DFT results

## hexagonal Laves phase MgIr₂
HSE06 results
theoretical electronic band gap: 0.00 eV

## Y₃PdCu₂ (P4/mmm), (101)-oriented surface, 9.8 Å film
HISS results
theoretical electronic band gap: 0.00 eV